Calculated properties

zincblende InP (No. 216), phosphorus-on-indium antisite defect, charge 0, atom: P with 3 In at 2.52 Å, 2.3 Å from the defect by r²SCAN -> P Bader charge q (ground state) -0.74 e, Δq_Bader(P) relative to the pristine bulk 0.08 e